{"formula": "hexagonal NbSi2", "xc": "PBEsol + Boltzmann transport", "remark": "the same calculation in r2SCAN missed its lab check", "phonon-limited electrical resistivity along a at 295 K [uOhm cm]": 40.7, "c-axis phonon-limited resistivity at 295 K [uOhm cm]": 22.1, "direction-averaged phonon-limited resistivity at 295 K [uOhm cm]": 31.8}
{"formula": "α-quartz SiO2(10-10) with 7.6 vicinal silanols per nm²", "case": "Si atom (in C3H9Si; bonded to 3 C, and to O of the surface) of the adsorbed product of the step O-H* + SiMe3(NMe2) → O-SiMe3* + HNMe2, surface coverage 0.76 nm⁻²", "xc": "HSE06 ΔSCF on r2SCAN+rVV10 geometries", "remark": "its lab check passed, but had no case like this; the product may have lower forms", "silicon 2p3/2 ionisation energy referred to the adsorbate-free surface's vacuum level after calibration against a single measured line [eV]": 106.58, "XPS chemical shift of Si 2p3/2 from the substrate component [eV]": -2.25}
{"formula": "HfO2 with molybdenum on 6.25% of its cation sites and charge-compensating vacancies on 3.12% of its cation sites, in the polar orthorhombic Pca2_1 phase", "case": "zero stress, single Hf29Mo2O64 SQS, homogeneous polarization switching via Pbcm, O ions crossing the cation planes", "xc": "r2SCAN+rVV10", "volume per cation site at the transition state [Å3]": 32.25, "theoretical electronic band gap (at the transition state) [eV]": 1.94}
{"formula": "pair of neutral Rb and Re atoms in vacuum", "case": "lowest state found, head-on (180° c.m. scattering), c.m. energies", "xc": "scalar-relativistic MP2", "remark": "not checked against measurements", "r_min at 300 eV [Å]": 0.940, "r_min at 1000 eV [Å]": 0.694}
{"formula": "SiH3I* on Si-terminated TiSi2(021) (C49 phase, cell with a < c < b)", "xc": "detailed balance with unit sticking on optB88-vdW//rev-vdW-DF2", "remark": "the same calculation in rev-vdW-DF2 missed its lab check on binding energies; some starts fell apart, so it may be short-lived", "log10(kd/s⁻¹) for desorption at 200 °C": 12.7, "log10(kd/s⁻¹) for desorption at 300 °C": 13.3, "log10(kd/s⁻¹) for desorption at 400 °C": 13.6}
{"formula": "monoclinic HfO2", "sg": "P21/c", "case": "Mg on Hf's site next to a vacancy of O, in its lowest form at each charge", "xc": "DD-r2SCAN", "remark": "the supercell may bias an open shell's anisotropy; a doubtful electronic state; not checked against measurements", "formation energy shift per percent of tensile biaxial (001) strain, q = -1, at EF = EV [meV/%]": 2, "formation energy strain slope, uniaxial tension ∥ [100], q = -1, EF − E_VBM = 0 [meV/%]": -56}
{"formula": "Cl atom loss from gaseous WSCl to form WS", "xc": "PBE0-D3(BJ)//ωB97X-D3(BJ)", "remark": "not checked against measurements; a ground state's spin is unsure", "bond dissociation energy at 0 K [eV]": 4.93}
{"formula": "the reaction Mo(CH3C(CH2)(CH3)N)* → Mo* + CH3C(CH2)(CH3)N* on Si-terminated hexagonal MoSi2(10-11)", "xc": "rev-vdW-DF2", "remark": "this method puts whole depositions too far uphill", "reaction energy relative to isolated adsorbed species, without coadsorbate interactions [eV]": 0.74}
{"formula": "MgO", "case": "V_O, defect conc. 1E20/cm³, charge 0", "xc": "r2SCAN + T-matrix and Boltzmann transport", "remark": "this method missed its lab check; the change in the bonds probably reaches beyond the atoms calculated; a lower structure may have been missed; this charge state may not be the stable one", "decrease in the lattice contribution to the thermal conductivity at 300 K [%]": 7.0, "1/κ_defective − 1/κ_pristine at 300 K [m K/kW]": 1.4}
{"formula": "adsorbed F2 on bare Ru(0001)", "case": "coverage 0.99 per nm², reacted: split into 2 × F (on Ru), 1 F-F bond opened", "xc": "vdW-DF2", "remark": "the same calculation in r2SCAN+rVV10 missed its lab check", "adsorption energy with surface reaction, referenced to the gas-phase molecule (exothermic negative) [eV]": -6.21}
{"formula": "Cu2O(100) with 5.6 bridging OH per nm² (a model of copper's native oxide)", "case": "reaction C3H9OSi* + H2 → C3H10OSi + H* at a full inhibitor layer of (dimethylamino)trimethylsilane (bound by SiMe3(NMe2) + H* → SiC3H9* + C2H7N; 2.8 per nm²), 1.43 nm² cell", "xc": "r2SCAN+rVV10", "remark": "this method missed its lab check on layers' densities and losses", "reaction energy between isolated reactants and isolated products [eV]": 0.51}
{"formula": "CoSi2(2 1 1) slab", "sg": "Fm-3m", "xc": "RPBE//rev-vdW-DF2", "remark": "not checked against measurements", "vacuum work function [eV]": 4.71, "measured": "CoSi2 (Fm-3m): work function = 4.55 eV (polycrystal)"}
{"formula": "N_2O≡Si dangling bond near the Si(001)/Si2N2O interface", "case": "3.5 Å into the amorphous Si2N2O from interface 1, total charge 0, reaction: Si• + HCl → Si-Cl + H", "xc": "HISS + transition-state theory with a kT/h prefactor", "remark": "one path at one site in one model; an end point may not be fully relaxed; more than one step, with one saddle converged; the products have a lower arrangement; not checked against measurements", "base-10 logarithm of the reverse rate constant (s⁻¹) including zero-point energy at 125 °C": 10.7, "base-10 logarithm of the reverse rate constant (s⁻¹) including zero-point energy at 400 °C": 11.8}
{"formula": "gas-phase ion-pair formation e⁻ + EtCpH → C5H5⁻ (SMILES [C]1=CC=CC1) + C2H5⁺ + e⁻", "case": "parent molecule: 1-ethylcyclopentadiene", "xc": "B2GP-PLYP-D3(BJ)//ωB97X-D3(BJ)", "remark": "not checked against measurements", "thermodynamic energy threshold E_thr at 0 K [eV]": 11.38}
{"formula": "excess La atom in a SiC:H dielectric with 42% H", "case": "q = 0, average of the lowest-energy sites of the cells", "xc": "r²SCAN", "remark": "this method missed its lab check; the glass is a bond-switching model; charge or spin leaves the guest in some cells", "first-neighbour distance of the La atom [Å]": 2.23}
{"formula": "amorphous In-Zn oxide (In:Zn = 1:3)", "case": "In atom (bonded to 5 O; to 6 O without the defect; 2.32 Å from the defect) at an O vacancy holding one H (charge +1; as H on metal; the missing O was bonded to 1 In and 3 Zn; nearest metals Zn at 1.9 Å, Zn at 2.0 Å, In at 2.3 Å, Zn at 2.4 Å and Zn at 3.1 Å)", "xc": "LAK on r2SCAN geometries", "remark": "such values missed their lab check, which had only other elements; a learned potential made the glass", "C_Q (e²qQ/h) of ¹¹⁵In [MHz]": 201}
{"formula": "two-monolayer pseudomorphic Ru film on Cu(111)", "xc": "PBEsol", "remark": "the added element's arrangement is assumed", "vacuum work function [eV]": 5.07}
{"formula": "H_i in a melt-quenched a-InGaZnO4 model, dT/dt = -270 K/ps during the quench", "case": "168-atom model no. 2", "xc": "HISS + transition-state theory with r2SCAN prefactors", "remark": "a learned potential made the glass; the activation energy is too high, to judge by measurements", "log₁₀(D / cm² s⁻¹) at 200 °C for EF = E_CBM, including trapping at q = -1": -15.8, "log₁₀(D / cm² s⁻¹) at 400 °C for EF = E_CBM, including trapping at q = -1": -11.7}
{"formula": "AlCl3 adsorbed on Al/Sc-terminated Al3Sc(111)", "xc": "r2SCAN+rVV10//rev-vdW-DF2", "remark": "the same calculation in rev-vdW-DF2 missed its lab check", "adsorption energy (negative values indicate binding) [eV]": -1.85, "formation energy relative to Al(s), HCl(g) and H2(g) [eV]": -4.97}
{"formula": "amorphous Si3N4 with 4.3 NH2 and 4.3 NH per nm²", "case": "reaction [C6H5S]* + Ru(tmm)(CO)3 → [C6H5S]Ru(tmm)(CO)2* + CO (Ru(tmm)(CO)3 = tricarbonyl(trimethylenemethane)ruthenium) at a full inhibitor layer of benzenethiol (bound by PhSH + NH2* → C6H5S* + NH3; 3.4 per nm²), less one molecule per cell,, 1.16 nm² cell, gas at 10 Pa", "xc": "transition-state theory on HSE06-D3(BJ)//r2SCAN+rVV10", "remark": "not checked against measurements; its edge-sharing tetrahedra may be unusually reactive; no saddle was found; one patch of a glass that a learned potential made; the products lie above the transition state; the slab has a lower form; with estimated vibrations", "common logarithm of the net per-site reaction rate in s⁻¹ at 150 °C, competition from other reactions ignored": -18.9, "common logarithm of the net per-site reaction rate in s⁻¹ at 250 °C, competition from other reactions ignored": -15.1, "common logarithm of the net per-site reaction rate in s⁻¹ at 350 °C, competition from other reactions ignored": -12.5}
{"formula": "an O vacancy with 2 N in place of 2 O beside it near the interface of amorphous Al2O3 on amorphous InGaZnO4", "case": "5.1 Å into the amorphous Al2O3 from interface 1", "xc": "HSE06", "remark": "one site in one model; the defect moves or rebonds away from this site", "spin-only total magnetic moment of the supercell, charge state +1 [Bohr magnetons]": 1, "Hirshfeld spin on the main spin-bearing atom, N, q = +1 [Bohr magnetons]": 0.71}
{"formula": "the gas-phase ion-pair formation e⁻ + HfCp(OH)3 → HfCp(OH)2⁺ + OH⁻ + e⁻", "xc": "ωB97M-V//ωB97X-D3(BJ)", "remark": "not checked against measurements", "thermodynamic energy threshold E_thr at 0 K [eV]": 9.48}
{"formula": "Si–N scission by H3PO4(aq) at Si(OH)2-NH in cyclo-Si(OH)2NH(SiH2NH)3 (Si3N4 cluster model)", "case": "1 M etchant, 3 more waters treated explicitly, associative channel", "xc": "LC-ωPBE-D3(BJ)/SMD//B3LYP-D4", "remark": "this method missed its lab check", "ΔG of the reactant complex vs. separated reactants (25 °C) [kJ mol⁻¹]": 14.5, "relative Gibbs energy of TS1 (Si-O formation, 25 °C, separated reactants taken as zero) [kJ mol⁻¹]": 35.0, "ΔG of the adduct intermediate with respect to the separate reactants at 25 °C [kJ mol⁻¹]": 2.6, "Gibbs energy at 25 °C of the second transition state, where the silicon–nitrogen bond breaks, referenced to infinitely separated reactants [kJ mol⁻¹]": 24.3, "product-complex free energy at 25 °C, referenced to the free reactants [kJ mol⁻¹]": -40.1}
{"formula": "an adlayer of NH on Si-terminated ZrSi2(021) (axes c < a < b)", "case": "0.92 nm² cell", "xc": "rev-vdW-DF2", "φ (coverage 1.1 nm⁻²) [eV]": 4.65, "average QTAIM (Bader) charge per adsorbate at 1.1 nm⁻² [e]": -1.33, "φ (coverage 4.4 nm⁻²) [eV]": 3.94, "average QTAIM (Bader) charge per adsorbate at 4.4 nm⁻² [e]": -1.39, "φ (coverage 6.6 nm⁻²) [eV]": 3.84, "average QTAIM (Bader) charge per adsorbate at 6.6 nm⁻² [e]": -1.39}